Simulation summary

Compound, Space group, Functional, Result
Pd₂CoSb, "I4/mmm, #139", DFT (r2SCAN), net moment 0.00 μB per atom
YTi₃N₅, "Cm, #8", DFT (r2SCAN), energy of formation -1.64 eV per atom